First-principles data

| Compound | Space group | Case | Theory | Remark | Result |
|---|---|---|---|---|---|
| CuAl | C2/m | Cu vacancy, the 4i Cu site whose nearest neighbor is Al at 2.38 Å, cell with β = 125° | RPBE + defect scattering theory | not checked against measurements | Tr(Δρ0)/(3c) (c → 0) 3.00 μΩ cm per at.% |
| gold (Au) | Fm-3m, No. 225 | Cl(Au) defect | RPBE + defect scattering theory | - | dilute-limit defect resistivity per at.% 7.61 μΩ cm per at.% |
| tungsten disilicide (WSi2) | I4/mmm, No. 139 | Si(W) defect | RPBE + defect scattering theory | not checked against measurements; only the initial slope, as a whole at.% may add far less | Tr(Δρ0)/(3c) (c → 0) 178 μΩ cm per at.% |
| silver (Ag) | Fm-3m, No. 225 | Ta(Ag) defect | r2SCAN + defect scattering theory | its electronic state is unsure | dilute-limit defect resistivity per at.% 16.7 μΩ cm per at.% |